First-principles data

crystal & space group & theory & result \\
\hline
HfAgNiCu & Pmmm & r2SCAN+rVV10 & calculated band gap 0.00 eV \\
orthorhombic ordered Nb0.5Ta0.5W0.5Mo0.5 & Cmm2 & GGA-PBEsol & volume 16.4 Å³ per atom \\